DFT results

compound & space group & case & method & donor energy level below the bottom of the conduction band [eV] & energy of the defect's acceptor level (E_VBM = 0) [eV] & trap depth of the deepest defect level, relative to the nearest band edge [eV] & ΔE_form(H_i, q = +1) at the VBM [eV] \\
\hline
KAgSnTe2 & Pnma, no. 62 & hydrogen in an interstitial position & r2SCAN+rVV10, against HSE06's band edges & 0.79 & 0.65 & 0.65 & 0.95 \\